1. CaTa2N4 (Cmcm): r2SCAN shifted to the HSE06 gap n(0) 3.08, electronic dielectric constant 9.46, n(589 nm) 3.46, Δn(λ → ∞) 0.388, Δn(589 nm) 0.783, direct-transition absorption onset at α = 1 × 10⁴ cm⁻¹ 1.68 eV
2. Rb2DyYTe4 (P2/m): r2SCAN+rVV10 shifted to the HSE06 gap n(0) 2.47, electronic dielectric constant 6.08, n(589 nm) 2.75, Δn(λ → ∞) 0.146, Δn(589 nm) 0.264, direct-transition absorption onset at α = 1 × 10⁴ cm⁻¹ 2.89 eV